Calculated properties

Compound & Symmetry & System & Theory & Result & experimental value \\
\hline
AlGaPt$_2$Sr & I-4m2 & - & HSE03 & density of electronic states g(E) within roughly 0.2 eV on either side of the Fermi level 0.416 states/eV per atom & - \\
SnCuS$_3$ & R-3 & - & rVV10 & density of electronic states g(E) within roughly 0.2 eV on either side of the Fermi level 0.761 states/eV per atom & - \\
face-centered cubic Pt & - & biaxially strained by +1.5% in the (111) plane & LDA (VWN) & density of electronic states g(E) within roughly 0.2 eV on either side of the Fermi level 1.806 states/eV per atom; average electron speed at the Fermi level 4.208 10⁵ m/s; polarization-averaged intraband plasma energy 8.770 eV; in-plane Drude plasma frequency 8.528 eV; c-axis unscreened plasma energy 9.235 eV; product of resistivity and electron mean free path, averaged over directions 3.587 10⁻¹⁶ Ω m² & unstrained Pt (Fm-3m): plasma energy = 5.1 eV, plasma energy = 6.6 eV (300 K, infrared Drude fit) \\
V$_3$TiCN$_3$ & Pm-3m & - & DFT (r2SCAN) & density of electronic states g(E) within roughly 0.2 eV on either side of the Fermi level 0.676 states/eV per atom & - \\